First-principles data

HSE06-D3(BJ)//r2SCAN+rVV10 predicts that the etch step (*O)3Si(CH3) + HCl(g) → (*O)3SiCl + CH4(g) (HCl replacing CH3) on a-SiO<sub>2</sub> (4.1 Si-CH<sub>3</sub>/nm²) (at the Si atom initially coordinated to three O at 1.61, 1.64 and 1.66 Å and one C at 1.84 Å, breaking the 1.84 Å bond, 1.45 nm² supercell) (remark: one patch of a glass that a learned potential made; one site of one small amorphous model) has a calculated band gap of the thin slab before the reaction step, including surface states of 6.96 eV, a slab HOMO energy vs. vacuum before the reaction step of -7.94 eV, a lowest unoccupied orbital energy of the initial slab on the absolute vacuum scale of -0.98 eV and a calculated band gap of the thin slab at the transition state, including surface states of 5.99 eV. r2SCAN+rVV10 predicts that the etch step (*Si)Si(OH)3 + H2O(g) + NH3(g) → *SiH + NH3(g) + Si(OH)4(g) (H2O breaking the last Si-Si back bond, with NH3 as the proton's relay; once the site has reacted with 2 H2O) on (111) surface of silicon with every outermost atom terminated by a single hydrogen atom (simulation box with 1.15 nm² in-plane area) (remark: its k-points omit Γ, so the gap may be too wide) has a calculated band gap of the thin slab before the reaction step, including surface states of 1.50 eV.